r²SCAN gives TiWC (space group P3m1, no. 156) an electronic density of states near the Fermi level (within about 0.2 eV) of 0.243 states/eV per atom, a Fermi-surface average of v$_{F}$ of 2.363 10⁵ m/s, a G$_{Hill}$ of 130.9 GPa, an E$_{VRH}$ of 335.8 GPa, an elastic stiffness coefficient c$_{11}$ of 471.8 GPa and an elastic stiffness coefficient c$_{12}$ of 174.2 GPa.
Experiment gives SiC (P63mc) a band gap of 3.28 eV (4H, 300 K). HSE06@PBE gives 4H-silicon carbide (started as P63mc) a computed bandgap of 3.17 eV.
PBEsol gives SnBi$_{2}$Se$_{4}$ (space group Fmmm, no. 69) a density of 7.150 g/cm3 and an average nearest-neighbour interatomic distance of 2.899 Å.
PBE predicts that ZrNb$_{3}$C$_{4}$ (space group R$\bar{3}$m, no. 166) has an electronic density of states near the Fermi level (within about 0.2 eV) of 0.336 states/eV per atom.
PBE gives TiSi (space group Cmmm) an electronic density of states near the Fermi level (within about 0.2 eV) of 0.594 states/eV per atom and a Fermi-surface average of v$_{F}$ of 4.473 10⁵ m/s.
PBEsol predicts that Ir3Co5 (space group Cmm2) has an electronic density of states near the Fermi level (within about 0.2 eV) of 1.403 states/eV per atom, a spin polarization around the Fermi energy of -9.37 % and a largest local spin magnetic moment μ$_{spin}$ of 1.405 μ_B.
optB88-vdW gives Cd$_{6}$SSe$_{5}$ (space group R3, no. 146) a cell volume per atom of 29.0 Å^3/atom.
PBE gives Ga$_{3}$Al$_{3}$NP$_{5}$ (space group Cm, no. 8) (+3% uniaxial strain along [010], other dimensions held) (remark: doubtful: the gap is so narrow that the bands may be crossed or inverted) a computed minimum direct band gap of 0.100 eV.
r²SCAN gives Ta$_{3}$As$_{5}$ (space group Pmmm, no. 47) (at 4 GPa) an electronic density of states near the Fermi level (within about 0.2 eV) of 0.502 states/eV per atom.
SCAN gives alpha-magnesium sulfate (-1.5% uniaxial strain along [010]) a harmonic mean of the directional hole effective masses of 2.070 m_e.
PET-OMAD-S (machine-learned potential) gives Al3As2Sb (space group I-4m2) a cell volume per atom of 24.9 Å^3/atom.
When MnS2 (Pa-3) is measured, the formation enthalpy is -224 kJ/mol (298 K). rev-vdW-DF2 predicts that manganese disulfide (space group R$\bar{3}$m, no. 166) has a formation energy per atom of -0.67 eV/atom.